Simulation summary

| Formula | Space group | Case | Functional | Voronoi spin population of the atom [electrons] |
|---|---|---|---|---|
| hafnium zirconium oxide HfZrO4 | Pc, no. 7 | Ag replacing Hf (AgHf), polar orthorhombic phase, Hf and Zr in alternate (001) planes, charge 0, spin 1/2, about C1 symmetry, nucleus: Zr with 7 O at 2.02 to 2.27 Å, 2.1 Å from the atom with the most spin | DD-PBE0 on HSE06 geometries | -0.014 |